DFT results

crystal  space group  system  method  mean atomic volume [Å^3/atom]
monoclinic Ag2B2S2SeTe  C2  -  DFT-r2SCAN  18.5
Pt4NiCu3  P4/mmm  +3% uniaxial strain along [100]  DFT-r2SCAN  13.5